Computed values

* monoclinic Cl2OW in #12, P = 1.5 GPa: rev-vdW-DF2 DOS near E_F (about ±0.2 eV) 0.254 states/eV per atom
* Ir7Ni2 in P-31m, on the lattice of Co7Ni2: LDA DOS near E_F (about ±0.2 eV) 0.843 states/eV per atom